Simulation summary

| Formula | Case | Method | Remark | Net s spin on the atom (in its PAW sphere) [electrons] | Net p spin on the atom (in its PAW sphere) [electrons] | Net d spin on the atom (in its PAW sphere) [electrons] |
|---|---|---|---|---|---|---|
| amorphous InGaZnO4 of low density (4.75 g/cm³) | In atom (neighbours O at 2.05, 2.06, 2.12, 2.19 and 2.32 Å; nearest metal Ga at 3.19 Å; 4.32 Å from the defect) at an O vacancy (charge +1; the missing O was bonded to 1 In and 2 Ga; nearest metals In at 1.8 Å, Ga at 1.8 Å, Ga at 2.8 Å, Ga at 3.2 Å and Zn at 3.6 Å) | HSE06 on r²SCAN geometries | a learned potential made the glass; this form is never the stable one in HSE06 | 0.003 | 0.002 | 0.001 |